Formula, Symmetry, Theory, Result
AgRuF7, P2_1/c, r²SCAN+rVV10, number of 4d electrons per silver atom in filled states 9.3; occupied Ag 4d band centre relative to the VBM -2.19 eV; number of 4d electrons per ruthenium atom in filled states 5.2; occupied Ru 4d band centre relative to the VBM -4.59 eV; number of 2p electrons per fluorine atom in filled states 5.5; occupied F 2p band centre relative to the VBM -3.47 eV
RbK2TbV2O8, P-3m1, r²SCAN, number of 4p electrons per rubidium atom in filled states 6.0; occupied Rb 4p band centre relative to the VBM -8.50 eV; number of 3p electrons per potassium atom in filled states 6.0; occupied K 3p band centre relative to the VBM -11.48 eV; number of 5d electrons per terbium atom in filled states 1.2; occupied Tb 5d band centre relative to the VBM -2.52 eV
Cd2Sb3Br, C2/c, r²SCAN+rVV10, number of 4p electrons per bromine atom in filled states 5.7; occupied Br 4p band centre relative to the VBM -2.79 eV
Hf6ZnSb2, P-62m, r²SCAN, number of 5d electrons per hafnium atom in filled states 3.2; occupied Hf 5d band center relative to the Fermi level -1.81 eV; number of 3d electrons per zinc atom in filled states 9.9; occupied Zn 3d band center relative to the Fermi level -7.40 eV; number of 5s electrons per antimony atom in filled states 1.4; occupied Sb 5s band center relative to the Fermi level -10.58 eV